Formula & Space group & System & Functional & Remark & Result \\
\hline
an O vacancy near the interface of amorphous HfO2 on monolayer WS2 & - & 6.1 Å into the amorphous HfO2 from interface 1, total charge 0, reaction: the O vacancy + H2 → 2 H on its cations & HISS & one path at one site in one model; the H2 is bound to the site; not checked against measurements & initial-state energy relative to the isolated neutral site and gas-phase H2 0.32 eV; relative energy of the transition state (zero: separated neutral site and H2 gas molecule) 0.48 eV; EFS − E(site⁰) − E(H2, gas) -1.42 eV \\
cubic La2O3 & - & W at the La position, substitutional on Wyckoff letter d (multiplicity 24), surrounded by 6 oxygen atoms averaging 2.45 Å away & HSE06 hybrid DFT & a charge may not be stable & emission FWHM at 300 K for hole capture in charge state +2 0.72 eV \\
amorphous In-Ga-Zn-O (In:Ga:Zn = 3:2:1) & - & O atom (bonded to 2 In and 2 Ga; 2.61 Å from the defect) at an O vacancy holding one H (charge -1; as H on metal; the missing O was bonded to 2 In and 1 Ga; nearest metals Ga at 1.7 Å, In at 1.8 Å, In at 2.2 Å, Ga at 3.1 Å and Ga at 3.4 Å) & HSE06 on r2SCAN geometries & such values missed their lab check; a learned potential made the glass; it may ionize in a larger cell; metals trap two of the electrons, and in HSE06 such forms are almost never as stable as charge +1 & ¹⁷O quadrupolar coupling constant C_Q -1.69 MHz \\
(101)-oriented anatase TiO2 with a clean surface & - & reaction SiH3* → SiH2* + H* (further dissociation; following SiH3(NiPr2) → SiH3* + NiPr2*; the grafted Si is bonded to one O of the surface), 1.16 nm² surface cell & r2SCAN+rVV10 & - & R(H-Ti) in the transition-state geometry, new bond 1.76 Å; R(Si-O) in the transition-state geometry, new bond 1.70 Å; d(Si–H) at the TS (bond cleaved) 2.19 Å; lower bound on the imaginary mode frequency at the first-order saddle point 105 1/cm \\
B-O bond-breaking reaction in wet etching of borosilicate glass (modeled as a B(OH)2-OSi(OH)3 cluster) by aqueous HF & - & 4 added explicit waters, c(etchant) = 1 mol/L, along the associative path & PBE0-D3(BJ)/SMD//B3LYP-D4 & this method missed its lab check; the change with temperature is unreliable & log10 of the Eyring rate constant per bond (s⁻¹) at 80 °C and 1 M etchant 3.9 \\
bare Co(0001) & - & surface Co atom (bonded to 9 Co, and to C and Mo of the adsorbate; 0.1 Å above the adsorbate-free surface's top heavy atom; one of 3 alike) beside the adsorbed product of the step Mo(CO)6 → Mo(CO)5* + CO*, coverage 1.19 per nm² & r2SCAN ΔSCF on r2SCAN+rVV10 geometries & its lab check passed, but had no case like this; its calibration, in a metal, may not carry over; the product may have lower forms; about the mean of a spin-split line & Co 2p3/2 core-level binding energy relative to EF (calibrated against one experimental peak) 778.35 eV \\
amorphous Ga-Zn oxide (Ga:Zn = 1:1) & - & O atom (bonded to 3 Ga and 1 Zn; to 2 Ga and 1 Zn without the defect; 2.44 Å from the defect) at an O vacancy holding two H (charge 0; as two H on metals; the missing O was bonded to 2 Ga and 1 Zn; nearest metals Ga at 1.8 Å, Ga at 1.9 Å, Zn at 2.4 Å, Zn at 2.6 Å and Ga at 3.4 Å) & r2SCAN meta-GGA & not checked against measurements; a learned potential made the glass; includes a lasting rearrangement of the glass; with the core hole its sign may differ & initial-state ΔBE(O 1s) vs. the O mean in the defect-free film 0.39 eV; initial-state contribution to the O 1s binding energy shift, referenced to the same atom with no defect present 0.49 eV \\
α-cristobalite SiO2(101) with 4.9 single silanols per nm² & - & band of the Si-O stretch of OH bonded to Si (the lower in wavenumber of 2 such; one mode per cell) at the reacting site after the step O-H* + SiMe2(NMe2)2 → O-SiMe(NMe2)2* + CH4, 1.6 nm² cell & DFT (PBEsol) & such values missed their lab check in r2SCAN+rVV10; the product may have lower forms & ω_harm 894 1/cm \\
amorphous In-Ga-Zn-O (In:Ga:Zn = 2:1:3) & - & In atom (with a share of the trapped electrons; neighbours O at 2.10, 2.16, 2.18 and 2.20 Å; nearest metal Zn at 3.10 Å; 1.94 Å from the defect) at an O vacancy (charge 0; the missing O was bonded to 3 In and 1 Zn; nearest metals Zn at 1.9 Å, In at 1.9 Å, In at 2.1 Å, In at 2.3 Å and Ga at 3.3 Å) & LAK on r2SCAN geometries & such values missed their lab check, which had only other elements; a learned potential made the glass & quadrupole coupling constant C_Q of ¹¹⁵In -131 MHz; quadrupolar asymmetry 0.77 \\
CuAu-I ordered In0.5Ga0.5As & - & vanadium at the Ga position, ordered alloy, lowest-energy configuration for each charge state & HSE06 hybrid DFT & not checked against measurements & lowest eigenvalue of the elastic dipole tensor in charge state 0 (positive for lattice expansion) -0.3 eV; intermediate principal elastic dipole component, charge 0 (sign convention: positive = expansive) 0.9 eV; largest eigenvalue of the defect force-dipole tensor at charge 0 (positive when the defect expands the lattice) 0.9 eV \\
reaction MoHCp(CO)3* → MoCp(CO)3* + H* on Mo(110) precovered with 9.1 NH per nm² & - & surface cell area 1.75 nm² & RPBE//rev-vdW-DF2 & the layer has a lower arrangement that the search missed; no saddle was found on the path & highest energy on the proposed pathway, relative to the vapor-phase reactant -0.71 eV; difference in the proposed energy profile's maximum, precovered minus clean surface, with the gas phase as energy zero 2.18 eV \\
N2H4 on Ru(0001) with 1.9 preadsorbed MeCp ligands per nm² & - & surface cell area 1.59 nm² & optB88-vdW//rev-vdW-DF2 & the same calculation in rev-vdW-DF2 missed its lab check on clean surfaces; the clean surface's cell may differ in width & change in adsorbate binding energy from the clean surface (positive = weakened, negative = strengthened) 0.53 eV \\
HfO2/SiO2/Si(001) & - & O atom (bonded to 2 Si at 1.62 to 1.70 Å and 1 Hf at 2.42 Å; 2.5 Å from the defect's centre; 0.9 Å into the amorphous SiO2 from the SiO2/HfO2 interface nearest the channel's upper face) at an O vacancy (charge 0; 1.6 Å into the amorphous SiO2 from the SiO2/HfO2 interface nearest the channel's upper face) in a stack & r2SCAN ΔSCF on HSE06 geometries & atoms' shifts narrowly missed their lab check; one small model of the interface & O 1s CLS vs. the same atom with the defect absent 1.99 eV \\
bare WC(0001), ending in W & - & ordered monolayer of the phosphonic acid C18H39O3P (R-PO(OH)2 → RPO3H* + ½ H2, R = octadecyl), areal density 4.55 nm⁻², 1-molecule supercell & r2SCAN+rVV10 on rev-vdW-DF2 geometries & this kind of calculation missed its lab check; such changes were mostly too negative & overlayer-induced change in work function ΔW -3.05 eV \\
solid C2F6Te2 (SMILES FC(F)(F)[Te][Te]C(F)(F)F) & - & molecular crystal, space group P21/c, Z = 4 in the primitive cell & rev-vdW-DF2 & this method missed its lab check on differences between like compounds; melting and decomposition are ignored; this functional's sublimation energies depend on the pseudopotentials & log10 of the vapor pressure in Pa at -75 °C -1.7; log10 of the vapor pressure in Pa at -25 °C 1.9; log10 of the vapor pressure in Pa at 25 °C 4.2; sublimation temperature at 1 Torr vapor pressure 253 K \\
sphalerite (ZnS) & - & Ag at the Zn position, in the q = -1 charge state & r2SCAN meta-GGA & - & average partial charge from Bader analysis of 4 sulfur atoms 2.5 Å away from the defect center -0.91 e; average partial charge from Bader analysis of 12 zinc atoms 3.8 Å away from the defect center 0.94 e \\
O vacancy in the interfacial region of orthorhombic Hf0.5Zr0.5O2(100) on amorphous Al2O3 & - & d = 2.1 Å from interface 1 into the orthorhombic Hf0.5Zr0.5O2 layer, nearest neighbours 2 Hf, 1 Zr & HISS & one site in one model; a metastable level in HSE06; the same calculation in HSE06 missed its lab check & Et − EV (0/-1, o-Hf0.5Zr0.5O2) 6.28 eV; Et − EV (-1/-2, o-Hf0.5Zr0.5O2) 5.96 eV \\
unterminated wurtzite-phase ZnO(10-10) & - & recoil ejection of Zn from the surface, kick 25° from the outward normal at a random open azimuth to the Zn atom with 3 Zn-O bonds to the surface, 0.34 Å below the highest atom, 1.34 nm² cell at 0 K & PBEsol on r2SCAN geometries & not checked against measurements & vertical dissociation energy for removing a neutral zinc atom at fixed geometry 6.28 eV \\
C replacing one Si atom in the outermost atomic layer of the Si-terminated (112) surface of tetragonal WSi2 & - & C displaced from the lattice site after relaxation & rev-vdW-DF2 & - & nearest-neighbor C–W distance 2.36 Å \\
adsorbed Cu monomer on ML 1T-HfSe2 & - & - & rev-vdW-DF2 & the same calculation in r2SCAN+rVV10 missed its lab check on metal adatoms & adsorption energy relative to the free atom (negative = bound) -2.580 eV \\
near-interface H_i at the Al0.25Ga0.75N(0001)/Al2O3 interface & - & interface 2: amorphous Al2O3 on the (000-1) N-terminated face of Al0.25Ga0.75N, site 2.1 Å into the Al2O3, bonded to 1 O at q = +1, to 2 Al at q = -1 & TASK & one site in one model; its depth differs with its charge; the same calculation in HSE06 missed its lab check & Et − Ev (+1/-1), Al0.25Ga0.75N 2.26 eV \\
Zn diffusion along the Σ7 (321)[-111] symmetric tilt grain boundary in fcc Rh & - & - & r2SCAN meta-GGA & this method missed its lab check & Ea along [-111], with any defect formation energy included 1.84 eV; Ea along [1-45], with any defect formation energy included 1.84 eV \\
reaction 9 Cu(P(CH3)3)Cp(g) + 7 Al(CH3)3(g) → Cu9Al4(s) + 3 Al(CH3)2Cp(g) + 6 CpH(g) + 9 P(CH3)3(g) + 15/2 C2H4(g) + 9/2 H2(g) & - & - & RPBE//rev-vdW-DF2 & this method missed its lab check, putting depositions too far uphill & E_elec(products) − E_elec(reactants) 1.36 eV; reaction Gibbs energy at 200 °C with all gaseous species at partial pressures of 1 bar -6.92 eV; reaction Gibbs energy at 300 °C with all gaseous species at partial pressures of 1 bar -8.40 eV; reaction Gibbs energy at 400 °C with all gaseous species at partial pressures of 1 bar -9.84 eV \\
cubic InP & F-43m, No. 216 & In-on-P antisite, spin-polarized, total moment 3 μB at charge state +1 and 2 μB at charge state 0 & DD-r2SCAN & - & generalised configuration coordinate offset ΔQ between the +1 and 0 charge states 3.09 amu^½ Å; largest single-atom relaxation between charge states +1 and 0 0.12 Å \\
bare (001) surface of monoclinic HfO2 & - & surface Hf atom (bonded to 5 O, and to O and F of the adsorbate; 1.2 Å below the adsorbate-free surface's top heavy atom) beside reacted hexafluoroacetylacetone (enol) (split into C5HF6O2 (on Hf and O) and H (on O)), adsorbed at an areal density of 0.95/nm² & r2SCAN ΔSCF on r2SCAN+rVV10 geometries & its lab check passed, but had no case like this; the surface is metastable, as it has a lower form; other products may be lower; less sure for a transition metal in a compound & Hf 4f7/2 CLS relative to the substrate component 0.07 eV; initial-state contribution to the substrate-referenced hafnium 4f7/2 binding-energy shift -0.08 eV; final-state component of the Hf 4f7/2 CLS (referenced to the substrate line) 0.15 eV \\
monoclinic Ga2O3 & - & complex formed by Li at the Ga position and Zr at the Ga position, charge +1, spin 1, on the Ga site with 4 O at a mean 1.84 Å and the Ga site with 6 O at a mean 2.00 Å, about C1 symmetry, nucleus: O with 2 Ga at 1.89 to 2.01 Å and 1 Li at 1.92 Å, 2.99 Å from the atom with the most spin & PBEsol on HSE06 geometries & - & ¹⁷O isotropic hyperfine coupling constant -15.3 MHz; anisotropic part b of the ¹⁷O hyperfine interaction (A∥ = a_iso + 2b) -47.6 MHz; ¹⁷O quadrupole coupling constant -7.92 MHz; integrated spin magnetization in the atom's Voronoi volume 0.638 electrons \\
cubic ordered Mg0.75Cd0.25Te & P-43m, No. 215 & F at the Te position, ordered alloy & r2SCAN+rVV10 with HSE06 band edges & such peaks were too low in GaN; this method missed its lab check on levels & PL band maximum ħω_max for radiative capture of a VBM hole in charge state -1 0.92 eV \\
4H-SiC & P6_3mc, No. 186 & complex formed by F at the C position and N at the C position, 4H polytype, charge -1, C1 symmetry, atom: the defect's F, with 2 Si as neighbours & r2SCAN meta-GGA & - & maximum eigenvalue of the atom's 3×3 on-site Hessian block (all other atoms frozen) 28.0 eV/Å²; on-site force constant along the intermediate principal axis (all other atoms fixed) 10.8 eV/Å²; minimum principal value of the onsite force-constant tensor Φii (all other atoms clamped) 4.55 eV/Å² \\
Ru(CH3CH(CH2)CH3)F4* -> Ru(CH3C(CH2)CH3)F4* + H* on RuAl(110), Al/Ru terminated & - & - & RPBE//rev-vdW-DF2 & - & barrier height from the adsorbed reactant to the transition state 1.27 eV \\
iodine atom adsorbed on Al/Rh-terminated RhAl (110) with a prior I coverage of 4.9 per nm² & - & surface cell area 1.01 nm² & RPBE//rev-vdW-DF2 & the same calculation in rev-vdW-DF2 missed its lab check on clean surfaces & adsorption energy E_ads (negative = bound) -1.41 eV; change in adsorbate binding energy from the clean surface (positive = weakened, negative = strengthened) 1.13 eV \\
monoclinic P21/c phase of Hf0.5Zr0.5O2 with 1.56% uncompensated vacancies on the O sublattice & - & 0% biaxial strain relative to the polar phase's (001) plane, lowest-energy orientation for this phase, one Hf16Zr16O63 SQS cell & r2SCAN meta-GGA & not checked against measurements & relative energy with respect to the ferroelectric Pca2_1 film -42.9 meV per formula unit \\
gaseous SiCl(NMe2) & - & name: chloro(dimethylamido)silicon & binary-encounter-Bethe (BEB) theory on G0W0 levels//ωB97X-D3(BJ) & not checked against measurements & energy of the electron-impact ionisation cross-section maximum 68 eV \\